Calculated properties

TlNdSe2 in R-3m, T = 300 K / r2SCAN+rVV10 / frequency ω at which the normalized cumulative κ_L of 100 nm grains reaches 50% 57 cm^-1 / frequency ω at which the normalized cumulative κ_L of 100 nm grains reaches 90% 146 cm^-1
spinel Y2ZnSe4, T = 300 K / r2SCAN+rVV10 / frequency ω at which the normalized cumulative κ_L of 100 nm grains reaches 50% 47 cm^-1 / frequency ω at which the normalized cumulative κ_L of 100 nm grains reaches 90% 135 cm^-1